Computed values

crystal & space group & case & theory & result \\
\hline
Ba$_{2}$SrRhSe$_{6}$ & Fm$\bar{3}$m, no. 225 & - & r2SCAN meta-GGA & cell volume per atom 29.9 Å^3/atom \\
C14H10N2 & P21/c & - & PBEsol+D3 & theoretical smallest valence-to-conduction band gap at the same k-point 2.359 eV \\
CaZn$_{2}$O$_{3}$ & Immm, no. 71 & in the SrZn$_{2}$O$_{3}$ lattice & HSEsol & theoretical smallest valence-to-conduction band gap at the same k-point 3.489 eV; hole effective mass (harmonic mean over directions) 1.064 m₀; polycrystalline shear modulus in the Voigt-Reuss-Hill approximation 42.69 GPa; Hill Young's modulus E$_{H}$ 113.5 GPa; isotropic Poisson ratio (VRH) 0.329; polycrystalline longitudinal sound velocity 5.759 km s⁻¹ \\
Ba₂LaRuO₆ & R3̄, no. 148 & +2% axial strain in the [0001] direction & DFT (PBEsol) & magnetic moment per atom 0.30 μB/atom \\
BaPbHgO$_{2}$I$_{2}$ & Cm, no. 8 & - & MACE-MPA-0+D3(BJ) (machine-learned potential) & bulk elastic modulus 34 GPa \\
LuCo$_{3}$CuC & P6/mmm, no. 191 & [0001] axis strained uniaxially by +0.8% & TASK & electronic density of states near the Fermi level (within about 0.4 eV) 0.901 states/eV per atom \\
GaAl4N2P3 & I-4m2 & +0.5% uniaxial strain along [001] & HSE06 hybrid DFT & theoretical smallest valence-to-conduction band gap at the same k-point 0.573 eV; E$_{strained}$ − E$_{unstrained}$ 0.123 meV/atom; uniaxial stress (tension positive) 0.458 GPa \\
C$_{6}$H$_{4}$N$_{2}$O$_{4}$ & P2$_{1}$/c, no. 14 & pressurized to 4.5 GPa & HISS & effective mass of electrons 1.80 m₀ \\